Computed values

According to r2SCAN + Boltzmann transport with a constant mean free path, CaAl2Si2 (space group P-3m1) (r2SCAN structure) (remark: this method missed its lab check; a component's sign depends on the scattering that is assumed; may not be converged; the bands' parts of the mean Hall coefficient nearly cancel, so unequal scattering could change even its sign; so anisotropic that a polycrystal's value can lie far from the mean) has an ordinary low-field Hall coefficient R_H for B ∥ a at 295 K (negative for electrons) of -1.23 ×10⁻¹⁰ m³/C, a low-field ordinary Hall coeff. (295 K, B ∥ c, n-type negative) of -32.2 ×10⁻¹⁰ m³/C and a direction-averaged ordinary low-field Hall coefficient R_H at 295 K (negative for electrons) of -11.6 ×10⁻¹⁰ m³/C.
At the LAK + Boltzmann transport with a constant mean free path level, L21 CuNi₂Sn (r2SCAN structure) (remark: the same calculation in r2SCAN missed its lab check; the lattice has imaginary phonons at 295 K in one or more functionals) shows an ordinary R_H (295 K, B → 0) of 0.101 ×10⁻¹⁰ m³/C.
According to r2SCAN + SOC + Boltzmann transport with a constant relaxation time, Ca2Rh5B4 (space group Fmmm) (r2SCAN structure, axes a < b < c) (remark: the same calculation in r2SCAN missed its lab check on Hall coefficients for a constant mean free path) has an ordinary low-field Hall coefficient R_H for B ∥ a at 295 K (negative for electrons) of 3.96 ×10⁻¹⁰ m³/C, an ordinary low-field Hall coefficient R_H for B ∥ b at 295 K (negative for electrons) of 6.84 ×10⁻¹⁰ m³/C, a low-field ordinary Hall coeff. (295 K, B ∥ c, n-type negative) of 4.72 ×10⁻¹⁰ m³/C and a direction-averaged ordinary low-field Hall coefficient R_H at 295 K (negative for electrons) of 5.17 ×10⁻¹⁰ m³/C.
At the LAK + Boltzmann transport with a constant relaxation time level, RhSnY (space group P6̄2m) (r2SCAN structure) (remark: the same calculation in r2SCAN missed its lab check on Hall coefficients for a constant mean free path; a component's sign depends on the scattering that is assumed; so anisotropic that a polycrystal's value can lie far from the mean) shows an ordinary low-field Hall coefficient R_H for B ∥ a at 295 K (negative for electrons) of 1.43 ×10⁻¹⁰ m³/C, a low-field ordinary Hall coeff. (295 K, B ∥ c, n-type negative) of 12.5 ×10⁻¹⁰ m³/C and a direction-averaged ordinary low-field Hall coefficient R_H at 295 K (negative for electrons) of 5.12 ×10⁻¹⁰ m³/C.
According to PBEsol + Boltzmann transport with a constant relaxation time, CaNi2Si2 (space group I4/mmm) (r2SCAN structure) (remark: the same calculation in r2SCAN missed its lab check on Hall coefficients for a constant mean free path) has an ordinary low-field Hall coefficient R_H for B ∥ a at 295 K (negative for electrons) of 1.04 ×10⁻¹⁰ m³/C, a low-field ordinary Hall coeff. (295 K, B ∥ c, n-type negative) of 0.484 ×10⁻¹⁰ m³/C and a direction-averaged ordinary low-field Hall coefficient R_H at 295 K (negative for electrons) of 0.852 ×10⁻¹⁰ m³/C.
At the LAK + Boltzmann transport with a constant mean free path level, rhodium monosilicide (RhSi) (space group P2₁/c) (r2SCAN structure, axes a < b < c) (remark: the same calculation in r2SCAN missed its lab check) shows a direction-averaged ordinary low-field Hall coefficient R_H at 295 K (negative for electrons) of 9.14 ×10⁻¹⁰ m³/C.
According to r2SCAN + SOC + Boltzmann transport with a constant relaxation time, BaHg (space group Pm-3m) (r2SCAN structure) (remark: the same calculation in r2SCAN missed its lab check on Hall coefficients for a constant mean free path; the mean Hall coefficient's sign depends on the scattering that is assumed) has an ordinary R_H (295 K, B → 0) of -0.815 ×10⁻¹⁰ m³/C.
At the HSE06 + Boltzmann transport with a constant mean free path level, Ca₂In (space group Pnma) (r2SCAN structure, axes b < a < c) (remark: the same calculation in r2SCAN missed its lab check) shows an ordinary low-field Hall coefficient R_H for B ∥ a at 295 K (negative for electrons) of -5.82 ×10⁻¹⁰ m³/C, an ordinary low-field Hall coefficient R_H for B ∥ b at 295 K (negative for electrons) of -0.442 ×10⁻¹⁰ m³/C, a low-field ordinary Hall coeff. (295 K, B ∥ c, n-type negative) of -2.94 ×10⁻¹⁰ m³/C and a direction-averaged ordinary low-field Hall coefficient R_H at 295 K (negative for electrons) of -3.07 ×10⁻¹⁰ m³/C.
At the PBEsol + Boltzmann transport with a constant mean free path level, Ni5Ge3 (space group C2/c) (r2SCAN structure, axes c < b < a) (remark: the same calculation in r2SCAN missed its lab check) shows a direction-averaged ordinary low-field Hall coefficient R_H at 295 K (negative for electrons) of 0.536 ×10⁻¹⁰ m³/C.
According to r2SCAN + SOC + Boltzmann transport with a constant relaxation time, Ga₃Ta₅ (space group I4/mcm) (r2SCAN structure) (remark: the same calculation in r2SCAN missed its lab check on Hall coefficients for a constant mean free path; so anisotropic that a polycrystal's value can lie far from the mean) has an ordinary low-field Hall coefficient R_H for B ∥ a at 295 K (negative for electrons) of 8.42 ×10⁻¹⁰ m³/C, a low-field ordinary Hall coeff. (295 K, B ∥ c, n-type negative) of 5.72 ×10⁻¹⁰ m³/C and a direction-averaged ordinary low-field Hall coefficient R_H at 295 K (negative for electrons) of 7.52 ×10⁻¹⁰ m³/C.
At the LAK + Boltzmann transport with a constant mean free path level, Pd₇Se₂ (space group P2₁/c) (r2SCAN structure, axes b < a < c) (remark: the same calculation in r2SCAN missed its lab check; the mean Hall coefficient's sign depends on the scattering that is assumed) shows a direction-averaged ordinary low-field Hall coefficient R_H at 295 K (negative for electrons) of -0.118 ×10⁻¹⁰ m³/C.
According to r2SCAN + SOC + Boltzmann transport with a constant relaxation time, Ga₈Ir₃Lu₃ (space group Immm) (r2SCAN structure, axes a < b < c) (remark: the same calculation in r2SCAN missed its lab check on Hall coefficients for a constant mean free path; the mean Hall coefficient's sign depends on the scattering that is assumed; so anisotropic that a polycrystal's value can lie far from the mean) has an ordinary low-field Hall coefficient R_H for B ∥ a at 295 K (negative for electrons) of -10.4 ×10⁻¹⁰ m³/C, an ordinary low-field Hall coefficient R_H for B ∥ b at 295 K (negative for electrons) of -1.76 ×10⁻¹⁰ m³/C, a low-field ordinary Hall coeff. (295 K, B ∥ c, n-type negative) of -0.495 ×10⁻¹⁰ m³/C and a direction-averaged ordinary low-field Hall coefficient R_H at 295 K (negative for electrons) of -4.22 ×10⁻¹⁰ m³/C.
At the r2SCAN + SOC + Boltzmann transport with a constant mean free path level, L12 ZrPt3 (space group Pm-3m) (r2SCAN structure) (remark: the same calculation in r2SCAN missed its lab check; the mean Hall coefficient's sign depends on the scattering that is assumed) shows an ordinary R_H (295 K, B → 0) of -33.9 ×10⁻¹⁰ m³/C.
According to r2SCAN + Boltzmann transport with a constant relaxation time, body-centered cubic wolfram (r2SCAN structure) (remark: this method missed its lab check on Hall coefficients for a constant mean free path; the mean Hall coefficient's sign depends on the scattering that is assumed) has an ordinary R_H (295 K, B → 0) of 0.186 ×10⁻¹⁰ m³/C.
According to r2SCAN + Boltzmann transport with a constant relaxation time, SrIn (space group Fdd2) (r2SCAN structure, axes c < a < b) (remark: this method missed its lab check on Hall coefficients for a constant mean free path; its Fermi surface is small, so slight doping could change this greatly; so anisotropic that a polycrystal's value can lie far from the mean) has an ordinary low-field Hall coefficient R_H for B ∥ a at 295 K (negative for electrons) of -17.2 ×10⁻¹⁰ m³/C, an ordinary low-field Hall coefficient R_H for B ∥ b at 295 K (negative for electrons) of 45.8 ×10⁻¹⁰ m³/C, a low-field ordinary Hall coeff. (295 K, B ∥ c, n-type negative) of -75.2 ×10⁻¹⁰ m³/C and a direction-averaged ordinary low-field Hall coefficient R_H at 295 K (negative for electrons) of -15.5 ×10⁻¹⁰ m³/C.
According to PBEsol + Boltzmann transport with a constant mean free path, rutile osmium(IV) oxide (r2SCAN structure) (remark: the same calculation in r2SCAN missed its lab check; a component's sign depends on the scattering that is assumed) has an ordinary low-field Hall coefficient R_H for B ∥ a at 295 K (negative for electrons) of 3.01 ×10⁻¹⁰ m³/C, a low-field ordinary Hall coeff. (295 K, B ∥ c, n-type negative) of 2.42 ×10⁻¹⁰ m³/C and a direction-averaged ordinary low-field Hall coefficient R_H at 295 K (negative for electrons) of 2.81 ×10⁻¹⁰ m³/C.